DFT (r2SCAN) predicts that Na2Au3Ge (R-3m) has an E_f of -0.3 eV atom⁻¹.

r2SCAN+rVV10 predicts that CdZn2Se3 (Cc, monoclinic) has an E_f of -0.8 eV atom⁻¹.

DFT (r2SCAN) predicts that TaAu4 (I4/mmm) has an E_f of -0.1 eV atom⁻¹.

r2SCAN+rVV10 predicts that SrMg2P2 (P-3m1, trigonal) has an E_f of -1.2 eV atom⁻¹.

hybrid DFT (HSE06) predicts that Sr3P2O2S6 (P-3m1) has an E_f of -1.7 eV atom⁻¹.

DFT (r2SCAN) predicts that LaMg4Ag2 (I4/mmm, tetragonal) has an E_f of -0.1 eV atom⁻¹.

r2SCAN+rVV10 predicts that Nb3P2 (Pnma, orthorhombic) has an E_f of -1.0 eV atom⁻¹.

r2SCAN+D4 predicts that Ta3Te2 (I4/mmm, tetragonal) has an E_f of -0.3 eV atom⁻¹.